{"compound": "Pd7 Se2", "space_group": "P21/c, monoclinic", "method": "DFT (r2SCAN)", "filled d-band upper edge position [eV]": -0.93}